Computed values

HgS6SnSr4 (P-3m1, #164) / PET-OMat-S (machine-learned potential) / formation energy -1.47 eV atom⁻¹
BeFeNi2 (P4/mmm, #123), ε_biax = +2.25% in the (001) plane, all other strains zero / optB88-vdW / magnetic moment 0.83 μB/atom